{"compound": "RuRh3Co2", "space_group": "P3m1", "system": "(11-20) surface, 5.3 Å film", "method": "DFT (PBEsol)", "surface energy [J/m2]": 3.00}
{"compound": "Li2Cu2TiS4", "space_group": "No. 121", "system": "(001) surface, d_slab = 16.8 Å", "method": "r²SCAN+rVV10", "surface energy [J/m2]": 0.56}
{"compound": "BaO6Cl2", "space_group": "No. 43", "system": "(010) surface, d_slab = 13.3 Å", "method": "SevenNet-0 (machine-learned potential)", "surface energy [J/m2]": 0.19}
{"compound": "Fe2IrAl3", "space_group": "No. 123", "system": "(110) surface, d_slab = 6.2 Å", "method": "HSE06 hybrid DFT", "remark": "doubtful: it includes the strain energy of another functional's geometry", "surface energy [J/m2]": 1.61}
{"compound": "Rh2In2Sn", "space_group": "P-3m1", "system": "(10-10) surface, 7.7 Å film", "method": "PET-OMAD-S (machine-learned potential)", "surface energy [J/m2]": 1.50}
{"compound": "TiAu9", "space_group": "C2/m", "system": "(010) surface, 4.0 Å film", "method": "PET-OMat-S (machine-learned potential)", "surface energy [J/m2]": 0.90}
{"compound": "CsCl-type NpAs", "space_group": "Pm-3m", "system": "(110) surface, 12.1 Å film", "method": "r2SCAN meta-GGA", "remark": "doubtful: it includes the strain energy of another functional's geometry", "surface energy [J/m2]": 0.63}
{"compound": "Sc2SiSe", "space_group": "No. 63", "system": "(010) surface, d_slab = 10.4 Å", "method": "SevenNet-0 (machine-learned potential)", "surface energy [J/m2]": 0.44}